Simulation summary

At the SCAN+rVV10 level, monoclinic Ba4S4Se3Te (Cm) (remark: doubtful: it includes the strain energy of another functional's geometry) shows an enthalpy of mixing ΔH_mix from the Cmcm end members BaSeS and BaTeS of 1.968 meV per atom.